First-principles data

With r²SCAN, we obtain for Na<sub>2</sub>S<sub>2</sub>O<sub>7</sub> (010) (space group No. 2) (O-terminated, with O and Na beneath) a specific surface energy of 0.26 J/m2.
With r²SCAN, we obtain for a random solid solution of FeNi<sub>0.25</sub>Pd<sub>0.75</sub> (space group No. 123) a heat of formation of -0.10 eV per atom.
Calculations on the point defect La<sub>Ca</sub> in CaZr(SO<sub>4</sub>)<sub>3</sub> (space group No. 161) with r2SCAN with HSE06 band edges (remark: further charges may be stable) yield a (+1/0) charge transition level above the VBM of 4.25 eV and a (+1/0) charge transition level below the CBM of 1.65 eV.
Calculations on C on O's site next to Sr on Zr's site in monoclinic ZrO2 (space group P21/c) with r²SCAN (remark: C_O–Sr_Zr(+4) is lower with its parts further apart; the host may rearrange around C_O–Sr_Zr(+4); C_O–Sr_Zr(+4) may not be converged) yield a metastable (+4/+3) charge transition level above the VBM of 2.43 eV.
Calculations on interstitial O in cubic Ag2O (space group Pn-3m) (in equilibrium with the phases into which the crystal would decompose) with r2SCAN with HSE06 band edges yield an E<sub>form</sub> at the VBM (q = +1) of 0.72 eV, an E<sub>form</sub> at the VBM (q = 0) of 1.08 eV, an E<sub>form</sub> at the VBM (q = -1) of 2.20 eV and an E<sub>form</sub> at the VBM (q = -2) of 4.27 eV.
Calculations on Ni3Sn(PO4)4 (space group Pm) with r2SCAN+U yield a volume of 11.1 A^3/atom.
Calculations on the F<sub>O</sub>–V<sub>O</sub> center in α-quartz SiO<sub>2</sub> with PBE0 (remark: the host may rearrange around F_O(0)) yield a pair binding energy for (F<sub>O</sub>–V<sub>O</sub>) (q = 0) from F<sub>O</sub> (q = 0) + V<sub>O</sub> (q = 0) (isolated defects minus complex) of 0.67 eV.
With r2SCAN+rVV10 with HSE06 band edges, we obtain for the point defect Cr<sub>Cu</sub> in La<sub>3</sub>CuSiSe<sub>7</sub> (space group No. 173) (in the growth environment that most promotes this defect) a defect formation energy at mid-gap of 0.69 eV.
Calculations on VIr<sub>2</sub>Al<sub>8</sub> (011) (space group No. 71) (V-terminated, with Al beneath) with r²SCAN yield a work function Φ of 3.36 eV.
Calculations on the (100) surface of VNiP (space group Pnma) (ending in V over Ni) with r²SCAN yield a μ<sub>loc</sub> (topmost V atoms) of 1.78 Bohr magnetons.
Calculations on the point defect V<sub>B</sub> in RbBSe<sub>3</sub> (space group No. 14) with r2SCAN+rVV10 with HSE06 band edges (remark: further charges may be stable) yield an unpaired-spin count for q = +1 of 0.00, an unpaired-spin count for q = 0 of 1, an unpaired-spin count for q = -1 of 0.00, an unpaired-spin count for q = -2 of 1 and an unpaired-spin count for q = -3 of 0.00.
With r²SCAN, we obtain for Ti<sub>6</sub>ON<sub>2</sub> (10-10) (space group No. 162) (Ti<sub>2</sub>O-terminated, with Ti<sub>2</sub>N beneath) a work function Φ of 3.15 eV.
Calculations on Cu2HgSnS4 (space group I-42m) with r2SCAN with HSE06 band edges yield a p-type doping limit above the VBM of 0.18 eV and an n-type pinning energy below the conduction band minimum of -0.02 eV.
With HSE06, we obtain for WN<sub>2</sub> (111) (space group No. 227) (terminated by half a layer of N, with W beneath, from the bulk band edges) a valence band maximum below the vacuum level of 6.47 eV.
With r2SCAN+rVV10 with HSE06 band edges, we obtain for Al on Ge's site in K4GeSe4 (space group P-43n) (site 6c at 0.25 0.5 0, in the growth that favours it most) an E<sub>form</sub> at the VBM (q = +1) of 0.20 eV, an E<sub>form</sub> at the VBM (q = 0) of 0.71 eV and an E<sub>form</sub> at the VBM (q = -1) of 1.69 eV.
Calculations on the point defect Ge<sub>Be</sub> in BeGeN<sub>2</sub> (space group No. 33) with r2SCAN with HSE06 band edges (remark: further charges may be stable) yield a FWHM at 300 K of the luminescence from hole capture by a centre of charge 0 of 0.73 eV.
Calculations on In on Zn's site in ZnIn2Te3Se (space group P1) with r2SCAN+rVV10 with HSE06 band edges yield a (+1/0) charge transition level above the VBM of 1.63 eV and a (+1/0) charge transition level below the CBM of 0.02 eV.
With HSE06, we obtain for the point defect Zr<sub>Y</sub> in BaYCuSe<sub>3</sub> (space group No. 63) (remark: further charges may be stable) a (+1/0) charge transition level above the VBM of 1.47 eV and a (+1/0) charge transition level below the CBM of 0.30 eV.
Calculations on the (100) surface of C15 LuFe2 (space group Fd-3m) (ending in half a plane of Fe over Lu) with r²SCAN yield a surface relaxation Δz of the outer Fe atoms (relative to the slab center, outward positive) of -0.20 Å.
With r2SCAN+rVV10, we obtain for CuTiPS5 (space group P-1) an area-normalized exfoliation energy of 15.6 meV Å⁻², an E<sub>exfoliation</sub> of 50 meV per atom, a single-layer ionisation potential of 6.01 eV, an electron affinity of the monolayer of 5.24 eV and a monolayer thickness between outermost atomic centers of 5.49 Å.
Experiment gives Cr3Si (phase not stated) a work function of 3.23 eV (1400 K, thermionic emission). With r²SCAN, we obtain for A15 Cr<sub>3</sub>Si (100) (Cr<sub>2</sub>Si-terminated, with Cr beneath) a work function Φ of 4.80 eV.
Calculations on GdOAt (space group No. 129) with r2SCAN+rVV10 yield a net magnetization of 0.00 Bohr magnetons per atom.
Calculations on the point defect Al<sub>Zn</sub> in AgZnVO<sub>4</sub> (space group No. 82) (chemical potential limit: equilibrium with host decomposition phases) with r2SCAN with HSE06 band edges (remark: further charges may be stable) yield a defect formation energy at mid-gap of 0.92 eV.
With r²SCAN, we obtain for ZrSn<sub>2</sub> (111) (space group No. 70) (Sn-terminated, with Sn and Zr beneath) a direction-averaged surface stress (tensile positive) of 1.9 N/m.
Calculations on YCoSi<sub>2</sub> (001) (space group No. 63) (YCoSi<sub>2</sub>-terminated, with YCoSi<sub>2</sub> beneath) with r²SCAN yield a work function Φ of 4.11 eV.
Calculations on SrAgTeF (101) (space group No. 129) (Te-terminated, with AgF beneath, from the bulk band edges) with r²SCAN yield a valence band maximum below the vacuum level of 5.18 eV.
Calculations on A-Gd<sub>2</sub>O<sub>3</sub> (10-11) (terminated by half a layer of O, with Gd beneath) with r²SCAN yield a specific surface energy of 1.25 J/m2.
Calculations on Y<sub>2</sub>HfO<sub>5</sub> (100) (space group No. 63) (Y<sub>2</sub>HfO<sub>5</sub>-terminated, with Y<sub>2</sub>HfO<sub>5</sub> beneath, from the bulk band edges) with HSE06 yield an electron affinity of 0.52 eV.
With r²SCAN, we obtain for NaBe<sub>4</sub>SbO<sub>7</sub> (11-20) (space group No. 186) (terminated by half a layer of Be<sub>2</sub>O<sub>4</sub>, with NaBe<sub>2</sub>SbO<sub>3</sub> beneath) a height of occupied surface states above the valence-band maximum (VBM) of 1.24 eV, an energy of the lowest unoccupied surface state below the CBM of 1.18 eV and a direction-averaged surface stress (tensile positive) of 0.0 N/m.
Calculations on the point defect H<sub>i</sub> in GaTeCl (space group No. 58) with DD-RSH-CAM yield a (+1/-1) charge transition level above the VBM of 2.23 eV and a (+1/-1) charge transition level below the CBM of 1.37 eV.
Calculations on the point defect N<sub>S</sub> in MgZnS<sub>2</sub> (space group No. 115) with r2SCAN with HSE06 band edges yield a (0/-1) charge transition level above the VBM of 0.94 eV and a (0/-1) charge transition level below the CBM of 2.87 eV.
Calculations on the (001) surface of Co2P (space group Pnma) (ending in Co over P) with r²SCAN yield a surface energy γ̄ (mean of top and bottom surfaces) of 2.00 J/m2 and a mean tensile surface stress τ (in-plane average) of 1.8 N/m.